Calculated properties

With GGA-PBE, we obtain for ScBSe₃ (No. 119) (biaxially strained by -1.5% in the (001) plane) a lattice constant a of 3.570 Å, a lattice constant c of 15.81 Å, a density of 4.824 g/cm³, a mean distance to the nearest neighbour of 2.298 Å, a shortest distance from B to its first shell of neighbours of 2.147 Å and a longest distance from B to its first shell of neighbours of 2.147 Å.
With PBE+D3(BJ), we obtain for In₉Ga₃Se₆TeS₅ (No. 157) a lattice constant a of 6.783 Å, a lattice constant c of 16.65 Å, a density of 5.017 g/cm³, a mean distance to the nearest neighbour of 2.567 Å, a shortest distance from Te to its first shell of neighbours of 2.810 Å and a longest distance from Te to its first shell of neighbours of 2.810 Å.